Simulation summary

Within GGA-PBEsol, the K-Ni-In compound KNi<sub>2</sub>In<sub>9</sub> (P6/mmm) (+2% biaxial strain in the (11-20) plane, other dimensions held) is found to have a density of states within about 0.4 eV of the Fermi energy of 0.356 states/eV per atom, a strain energy of 6.386 meV/atom and an average in-plane stress (tensile positive) of 2.099 GPa. Within GGA-PBE, Zr<sub>3</sub>Ti<sub>4</sub>N<sub>7</sub> (zirconium titanium nitride) (Immm) (-3% biaxial strain in the (100) plane, other dimensions held) is found to have a density of states within about 0.4 eV of the Fermi energy of 0.367 states/eV per atom, a strain energy of 41.65 meV/atom and an average in-plane stress (tensile positive) of -21.89 GPa. Within GFN1-xTB (tight binding), NbW<sub>3</sub>S<sub>8</sub> (niobium tungsten sulfide) (Imm2) (-3% biaxial strain in the (010) plane) is found to have a density of states within about 0.4 eV of the Fermi energy of 0.368 states/eV per atom, a strain energy of 21.08 meV/atom and an average in-plane stress (tensile positive) of -7.138 GPa. HfNiSi2 (Pmm2) (at 5 GPa) was studied in GGA-PBEsol, where its density of states within about 0.4 eV of the Fermi energy equals 0.401 states/eV per atom.